CrTaO4 (P2/m) | r2SCAN+U | density 7.20 g/cm³ | energy above competing phases 85 meV/atom
eta-Ti₄Cu₂O | r2SCAN meta-GGA | density 6.02 g/cm³ | energy above competing phases -37 meV/atom | cohesive energy 5.17 eV/atom | states at Fermi level 0.57 per eV per atom
Ge4 Ru3 Sb3 (Im-3m) | r2SCAN meta-GGA | density 8.75 g/cm³ | energy above competing phases 102 meV/atom | cohesive energy 4.35 eV/atom
Cs1 Ni1 O2 (P-1) | r2SCAN+U | density 5.11 g/cm³ | energy above competing phases 26 meV/atom
Ca3 Li1 Ni8 O16 (P1) | r2SCAN meta-GGA | density 5.33 g/cm³ | energy above competing phases 21 meV/atom | cohesive energy 4.84 eV/atom | states at Fermi level 0.12 per eV per atom
Ag1 Bi2 Se4 Tl1 (R-3m) | r2SCAN+rVV10 | density 8.08 g/cm³ | energy above competing phases 1 meV/atom | cohesive energy 3.09 eV/atom
SrMg2Ag4 (I4/mmm) | r2SCAN meta-GGA | density 6.33 g/cm³ | energy above competing phases 17 meV/atom | cohesive energy 2.61 eV/atom | states at Fermi level 0.38 per eV per atom
Li2Pt (P6/mmm) | r2SCAN meta-GGA | density 8.68 g/cm³ | energy above competing phases -53 meV/atom | cohesive energy 3.50 eV/atom | states at Fermi level 0.22 per eV per atom
Pb2HfGeO6 (R3m) | r2SCAN meta-GGA | density 10.02 g/cm³ | cohesive energy 5.45 eV/atom
Mg3Zr12N16 (Im-3m) | r2SCAN meta-GGA | density 6.23 g/cm³ | energy above competing phases 11 meV/atom | cohesive energy 6.64 eV/atom | states at Fermi level 0.16 per eV per atom
Sb1 Se2 (C2/m) | r2SCAN+rVV10 | density 5.64 g/cm³ | energy above competing phases -2 meV/atom | cohesive energy 2.98 eV/atom
Cu2 S3 Si1 (Imm2) | r2SCAN meta-GGA | density 3.99 g/cm³ | energy above competing phases 17 meV/atom | cohesive energy 4.09 eV/atom; vs measured: Cu2 S3 Si1 (tetragonal): density = 3.63 g/cm³ (300 K, low-temperature allotrope)
NbMo2 (I4/mmm) | r2SCAN meta-GGA | density 9.63 g/cm³ | energy above competing phases -4 meV/atom | cohesive energy 5.99 eV/atom | states at Fermi level 0.45 per eV per atom
Ge1 Si2 (P4₂/ncm) | r2SCAN meta-GGA | density 3.31 g/cm³ | energy above competing phases 66 meV/atom | cohesive energy 4.34 eV/atom
Cs2Cd3Te4 (P2/c) | r2SCAN+rVV10 | density 5.41 g/cm³ | energy above competing phases -34 meV/atom | cohesive energy 2.60 eV/atom; vs measured: Cs2Cd3Te4 (phase not stated): density = 5.54 g/cm³
Ba1 Ca1 Sn6 (P4/mmm) | r2SCAN meta-GGA | density 6.45 g/cm³ | energy above competing phases 117 meV/atom | cohesive energy 3.31 eV/atom | states at Fermi level 0.25 per eV per atom
Nb2 O3 Ti1 (P4/mmm) | r2SCAN+U | density 6.45 g/cm³ | energy above competing phases 60 meV/atom | states at Fermi level 0.20 per eV per atom
perovskite YGaO₃ | r2SCAN meta-GGA | density 6.25 g/cm³ | energy above competing phases 31 meV/atom | cohesive energy 6.10 eV/atom
Hf1 Li1 Mg1 (P4/nmm) | r2SCAN meta-GGA | density 5.45 g/cm³ | energy above competing phases 26 meV/atom | cohesive energy 3.23 eV/atom | states at Fermi level 0.38 per eV per atom
Hf1 S6 Tb3 (P2₁/m) | r2SCAN+rVV10 | density 6.94 g/cm³ | energy above competing phases 24 meV/atom | states at Fermi level 0.24 per eV per atom
As3 S1 Th2 (Pmma) | r2SCAN+rVV10 | density 8.60 g/cm³ | energy above competing phases -29 meV/atom | cohesive energy 5.72 eV/atom | states at Fermi level 0.20 per eV per atom
LiGe (I41/amd) | r2SCAN meta-GGA | density 4.21 g/cm³ | energy above competing phases 47 meV/atom | cohesive energy 2.98 eV/atom | states at Fermi level 0.26 per eV per atom; vs measured: LiGe (I41/a): density = 3.75 g/cm³
Tc1 W3 (Fm-3m) | r2SCAN meta-GGA | density 17.38 g/cm³ | cohesive energy 7.49 eV/atom | states at Fermi level 0.72 per eV per atom
Al1 Ge2 Ta4 Ti1 (I4/mcm) | r2SCAN meta-GGA | density 11.86 g/cm³ | cohesive energy 6.44 eV/atom | states at Fermi level 0.422 per eV per atom
Mn1 Ni8 (I4/mmm) | r2SCAN meta-GGA | density 8.96 g/cm³ | energy above competing phases 12 meV/atom | cohesive energy 4.57 eV/atom | states at Fermi level 0.82 per eV per atom
TmTh2Pt2AgSn3 (Amm2) | r2SCAN+rVV10 | density 11.86 g/cm³ | energy above competing phases 114 meV/atom | states at Fermi level 0.42 per eV per atom
Al1 Mn1 Si1 (P4/mmm) | r2SCAN+rVV10 | density 5.14 g/cm³ | energy above competing phases 99 meV/atom | cohesive energy 4.25 eV/atom
K2 Mo1 O6 Ti1 (I4mm) | r2SCAN meta-GGA | density 4.22 g/cm³ | energy above competing phases 62 meV/atom | cohesive energy 5.44 eV/atom
Ag2 Si1 Te4 Zn1 (I-4) | r2SCAN meta-GGA | density 5.69 g/cm³ | cohesive energy 2.85 eV/atom
Cl5 Hg2 Tl1 (P2₁/m) | r2SCAN+rVV10 | density 5.97 g/cm³ | energy above competing phases 19 meV/atom | cohesive energy 2.24 eV/atom
Hf1 O1 Ti2 (Cmmm) | r2SCAN meta-GGA | density 8.31 g/cm³ | energy above competing phases -45 meV/atom | cohesive energy 6.20 eV/atom | states at Fermi level 0.48 per eV per atom
Cd2 Cu1 Ga1 Te4 (I-4) | r2SCAN+rVV10 | density 5.91 g/cm³ | energy above competing phases 12 meV/atom | cohesive energy 2.89 eV/atom